| Compound | Case | Functional | Remark | Result |
|---|---|---|---|---|
| a 5-atom Cu cluster on Mo(110) | lowest form found, unreacted with the surface | r²SCAN+rVV10 | this method missed its lab check | energy gain per atom on clustering of isolated adatoms (positive if clustering is favorable) 0.30 eV; adatom detachment energy (one atom, final state an isolated adatom) 0.41 eV; formation energy per atom relative to the bulk metal 0.08 eV; average energy per atom needed to remove all atoms of the cluster from the surface to vacuum as free atoms 4.05 eV; splitting energy into 3-atom + 2-atom adsorbed clusters 0.61 eV |
| a 2-atom Ir cluster on Si(100)-(2×1), with one Cl on each dimer atom | lowest form found, including any reaction with the surface | HSE06+D3(BJ)//r²SCAN+rVV10 | the same calculation in r2SCAN+rVV10 missed its lab check; an atom lies within the surface; may include a change of the surface itself; includes the cost of raising sunken adatoms to the surface; it reacts with the surface, and a lower structure may well be missing; the program warned about an electronic state | energy gain per atom on clustering of isolated adatoms (positive if clustering is favorable) 0.25 eV |
| Co_2/ML-WS2 (ML = monolayer) | most stable configuration found, no reaction with the surface | r²SCAN+rVV10 | this method missed its lab check; rests on an intact structure that is metastable against reacting with the surface | energy gain per atom on clustering of isolated adatoms (positive if clustering is favorable) 0.21 eV; adatom detachment energy (one atom, final state an isolated adatom) 0.42 eV; average energy per atom needed to remove all atoms of the cluster from the surface to vacuum as free atoms 2.35 eV |
| 2-atom Ir cluster on the Co(0001) surface | most stable configuration found, no reaction with the surface | RPBE | the same calculation in r2SCAN+rVV10 missed its lab check | energy gain per atom on clustering of isolated adatoms (positive if clustering is favorable) 0.16 eV; adatom detachment energy (one atom, final state an isolated adatom) 0.33 eV; formation energy per atom relative to the bulk metal 1.39 eV; average energy per atom needed to remove all atoms of the cluster from the surface to vacuum as free atoms 5.14 eV |
| Ag_6 adsorbed on a 2D h-BN monolayer | most stable configuration found, no reaction with the surface | PBEsol | the same calculation in r2SCAN+rVV10 missed its lab check | energy gain per atom on clustering of isolated adatoms (positive if clustering is favorable) 1.57 eV; formation energy per atom relative to the bulk metal 1.39 eV; average energy per atom needed to remove all atoms of the cluster from the surface to vacuum as free atoms 1.70 eV; splitting energy into 4-atom + 2-atom adsorbed clusters 1.92 eV; splitting energy into 3-atom + 3-atom adsorbed clusters 3.00 eV |
| 6-atom Au cluster on clean Ge(100), p(2×2) asymmetric-dimer reconstruction | most stable configuration found, no reaction with the surface | HSE06+D3(BJ)//r²SCAN+rVV10 | the same calculation in r2SCAN+rVV10 missed its lab check; may include a change of the surface itself; rests on an intact structure that is metastable against reacting with the surface | energy gain per atom on clustering of isolated adatoms (positive if clustering is favorable) 0.39 eV |
| Sn 6-atom cluster on the bare (001) face of tetragonal W2N (β-Mo2N-type) | most stable configuration found, no reaction with the surface | RPBE | the same calculation in r2SCAN+rVV10 missed its lab check; the surface is metastable, as it has a lower form | energy gain per atom on clustering of isolated adatoms (positive if clustering is favorable) -0.35 eV; adatom detachment energy (one atom, final state an isolated adatom) -0.92 eV; average energy per atom needed to remove all atoms of the cluster from the surface to vacuum as free atoms 3.57 eV; splitting energy into 4-atom + 2-atom adsorbed clusters -0.23 eV; splitting energy into 3-atom + 3-atom adsorbed clusters -0.49 eV |
| a 6-atom Au cluster on bare β-Si3N4(0001) | lowest form found, unreacted with the surface | HSE06+D3(BJ)//r²SCAN+rVV10 | the same calculation in r2SCAN+rVV10 missed its lab check; the surface is metastable, as it has a lower form | energy gain per atom on clustering of isolated adatoms (positive if clustering is favorable) 0.62 eV; average energy per atom needed to remove all atoms of the cluster from the surface to vacuum as free atoms 3.13 eV; splitting energy into 4-atom + 2-atom adsorbed clusters 0.30 eV |